formula  theory  distance to the nearest Zn atom at the step's foot [Å]  Bader partial charge at the base of the step [e]  absolute Hirshfeld spin moment at the foot of the step [μ_B]
isolated Ag adatom at the A-type step (square microfacet) of Zn(0001)  r2SCAN+rVV10  2.60  -0.18  0.00